compound & system & functional & remark & binding energy (positive if bound) relative to interstitial F 4.8 Å into the Al0.25Ga0.75N (Fermi level at the VBM of Al0.25Ga0.75N) [eV] \\
\hline
a Ga dangling bond (backed by three N) with added F near the interface of SiO2 on the polar faces of Al0.25Ga0.75N & 0.6 Å into the Al0.25Ga0.75N from interface 1, the metal face, (0001), of Al0.25Ga0.75N against SiO2 & r2SCAN & one site in one model; the site was built around H, so may be tight; a lower structure may be missing; the passivant also bonds to other atoms; not checked against measurements & 3.31 \\